Computed values

Calculations on cubic La₃Sc [Pm-3m] with PBEsol (remark: doubtful) yield a ΔH_mix from the Fm-3m end members La and Sc of 10.41 meV/atom.